Calculated properties

Calculations on one Li atom on free-standing monolayer 1H-MoS2 with a vacancy of one Mo and all its six S neighbours with RPBE on r2SCAN+rVV10 geometries (remark: the same calculation in r2SCAN+rVV10 missed its lab check; the empty opening is metastable) yield an E_sheet + E_free atom − E_sheet+atom at the most stable site of 3.08 eV, a saddle-point energy for permeation relative to the free atom of -3.01 eV, a ΔE_min (ref. adatom on pristine sheet) of -1.67 eV and a transition-state energy of through-layer migration, adatom on the pristine layer as reference of -1.61 eV.
With PBEsol on rescaled r2SCAN geometries, we obtain for the C-P pair (interstitial C and P on Cu's site) in cubic Cu (Fm-3m) (supercell of 108 sites, pair distance 3.37 Å, 3 shared host neighbours, C with 6 neighbouring Cu) (remark: not checked against measurements) a pair binding energy (positive when binding is favorable) of -0.094 eV.
Calculations on single Mo atom on freestanding 1T-ZrS₂ monolayer with one S vacancy in the top S layer with RPBE on r2SCAN+rVV10 geometries (remark: the same calculation in r2SCAN+rVV10 missed its lab check) yield an E_sheet + E_free atom − E_sheet+atom at the most stable site of 3.66 eV and a ΔE_min (ref. adatom on pristine sheet) of -0.03 eV.
With HSE06+rVV10 on r2SCAN+rVV10 geometries, we obtain for one Ti atom on free-standing monolayer 1H-MoS2 with one Mo vacancy (remark: the same calculation in r2SCAN+rVV10 missed its lab check) an E_sheet + E_free atom − E_sheet+atom at the most stable site of 13.05 eV and a ΔE_min (ref. adatom on pristine sheet) of -10.83 eV.